Computed values

indium gallium zinc oxide (R3m), bromine atom occupying an oxygen lattice site, ordered model, O site with 1 Ga and 3 Zn neighbors, q = +1, without phonon-carrier scattering, isotropic average; HSE06 (partly with r2SCAN force constants) + T-matrix and Boltzmann transport (remark: the same calculation in r2SCAN missed its lab check on dopants that give free carriers; the defect's scattering is probably a little low; the real, disordered material conducts heat much less well); defect concentration nd that lowers κL by 10% at 300 K 2.3e+19 cm⁻³; defect concentration nd that lowers κL by 50% at 300 K 7.8e+20 cm⁻³